Crystal & Symmetry & System & Theory & Remark & Surface energy [J/m²] \\
\hline
M-YTaO4 & C2/c & (010) surface, 16.6 Å film & PBEsol & doubtful: it includes the strain energy of another functional's geometry & 1.57 \\